Computed values

At the r²SCAN+U level, BaMn6O12 (C2/m) shows a largest atomic moment of 3.28 μB, a magnetisation of 0.00 T and a lead of parallel spins over the best other order of -7 meV per magnetic atom.
At the r2SCAN level, Th3IrTe2 (No. 123) (remark: the magnetic order is undecided) shows a largest atomic moment of 0.22 μB, a magnetisation of 0.08 T, a size of the spin polarisation at Fermi level of 21 % and a lead of parallel spins over the best other order of 3 meV per magnetic atom.
According to r2SCAN, CsGdBeTe3 (Cmcm) has a largest atomic moment of 7.01 μB, a magnetisation of 0.00 T and a lead of parallel spins over the best other order of -3 meV per magnetic atom.
According to r2SCAN, NbCoB2 (Pnma) has a largest atomic moment of 1.12 μB, a magnetisation of 0.00 T, a size of the spin polarisation at Fermi level of 0.00 % and a lead of parallel spins over the best other order of -18 meV per magnetic atom.
According to r2SCAN, ZnFeCrO4 spinel (No. 74) (remark: the magnetic order is undecided) has a largest atomic moment of 3.91 μB, a magnetisation of 0.32 T and a lead of parallel spins over the best other order of -63 meV per magnetic atom.
According to OFR2, FeCoNi3 (No. 63) has a largest atomic moment of 2.82 μB, a magnetisation of 1.40 T, a size of the spin polarisation at Fermi level of 58 % and a lead of parallel spins over the best other order of 27 meV per magnetic atom.
At the r2SCAN level, CeCo9Ge4 (No. 140) (remark: the magnetic order is undecided) shows a largest atomic moment of 1.85 μB, a magnetisation of 0.88 T, a size of the spin polarisation at Fermi level of 3 % and a lead of parallel spins over the best other order of 5 meV per magnetic atom.
At the r2SCAN level, ScMn4Ga4Al4 (I4/mmm) shows a largest atomic moment of 2.76 μB, a magnetisation of 0.61 T, a size of the spin polarisation at Fermi level of 44 % and a lead of parallel spins over the best other order of 13 meV per magnetic atom.
At the r²SCAN+rVV10 level, orthorhombic dicobalt silicide shows a largest atomic moment of 1.06 μB, a magnetisation of 0.57 T, a size of the spin polarisation at Fermi level of 26 % and a lead of parallel spins over the best other order of 16 meV per magnetic atom.
According to r2SCAN, TaNb2VTe8 (No. 164) (remark: the magnetic order is undecided) has a largest atomic moment of 1.62 μB, a magnetisation of 0.06 T, a size of the spin polarisation at Fermi level of 12 % and a lead of parallel spins over the best other order of 1 meV per magnetic atom.
According to r2SCAN, FeCo4Ni7 (No. 2) has a largest atomic moment of 3.06 μB, a magnetisation of 1.39 T, a size of the spin polarisation at Fermi level of 66 % and a lead of parallel spins over the best other order of 78 meV per magnetic atom.
According to r2SCAN, Co2MnAl (No. 225) has a largest atomic moment of 2.85 μB, a magnetisation of 1.06 T, a size of the spin polarisation at Fermi level of 39 % and a lead of parallel spins over the best other order of 40 meV per magnetic atom. In the lab, it shows a saturation magnetisation of 0.988 T (bulk).